First-principles data

MoCl5 adsorbed on a full inhibitor layer of diethyl sulfide (bound by Et2S → C2H5S* + C2H5*; 2.2 per nm²) on clean (100) surface of TiN (simulation cell cross-section 1.78 nm²) was studied in transition-state theory on optB88-vdW//r2SCAN+rVV10 (remark: not checked against measurements; with estimated vibrations), where its Arrhenius activation energy of molecular desorption (400 °C) equals 3.17 eV, its log10 of the rate constant of molecular desorption in s⁻¹ (250 °C) equals -11.2, its log10 of the rate constant of molecular desorption in s⁻¹ (400 °C) equals -4.4 and its log10 of the rate constant of molecular desorption in s⁻¹ (550 °C) equals -0.1.

Tricarbonyl(2,3-dimethylbutadiene)ruthenium adsorbed on bare amorphous HfO2 substrate (simulation cell cross-section 1.19 nm²) was studied in transition-state theory on rev-vdW-DF2//r2SCAN+rVV10 (remark: this method missed its lab check on desorption; one patch of a glass that a learned potential made), where its Arrhenius activation energy of molecular desorption (250 °C) equals 0.92 eV, its log10 of the rate constant of molecular desorption in s⁻¹ (150 °C) equals 7.8, its log10 of the rate constant of molecular desorption in s⁻¹ (250 °C) equals 9.9, its log10 of the rate constant of molecular desorption in s⁻¹ (350 °C) equals 11.3 and its log10 of the rate constant of molecular desorption in s⁻¹ (450 °C) equals 12.3.

Within transition-state theory on optB88-vdW//r2SCAN+rVV10, tris(methylcyclopentadienyl)yttrium adsorbed on bare W(110) (1.13 nm² cell) (remark: not checked against measurements; crowded by its periodic images; the adsorbed molecule has a nearly broken bond) is found to have a Arrhenius activation energy of molecular desorption (250 °C) of 3.26 eV, a log10 of the rate constant of molecular desorption in s⁻¹ (150 °C) of -18.7, a log10 of the rate constant of molecular desorption in s⁻¹ (250 °C) of -11.2, a log10 of the rate constant of molecular desorption in s⁻¹ (350 °C) of -6.2 and a log10 of the rate constant of molecular desorption in s⁻¹ (450 °C) of -2.6.

HfCl4 adsorbed on α-cristobalite SiO2(101) with a surface OCH3 density of 4.9 nm⁻² (simulation cell cross-section 1.63 nm²) was studied in transition-state theory on optB88-vdW//r2SCAN+rVV10 (remark: not checked against measurements), where its Arrhenius activation energy of molecular desorption (250 °C) equals 0.94 eV, its log10 of the rate constant of molecular desorption in s⁻¹ (150 °C) equals 5.9, its log10 of the rate constant of molecular desorption in s⁻¹ (250 °C) equals 8.1, its log10 of the rate constant of molecular desorption in s⁻¹ (350 °C) equals 9.5 and its log10 of the rate constant of molecular desorption in s⁻¹ (450 °C) equals 10.5.

Within transition-state theory on rev-vdW-DF2//r2SCAN+rVV10, MoCl5 adsorbed on a full inhibitor layer of (dimethylamino)trimethylsilane (bound by SiMe3(NMe2) → SiC3H9* + C2H6N*; 1.1 per nm²), less one molecule per cell, on 0.25 ML O(hcp)/Ru(0001) in the (2×2) phase (simulation cell cross-section 1.76 nm²) (remark: not checked against measurements; with estimated vibrations) is found to have a Arrhenius activation energy of molecular desorption (400 °C) of 3.83 eV, a log10 of the rate constant of molecular desorption in s⁻¹ (250 °C) of -18.2, a log10 of the rate constant of molecular desorption in s⁻¹ (400 °C) of -10.0 and a log10 of the rate constant of molecular desorption in s⁻¹ (550 °C) of -4.7.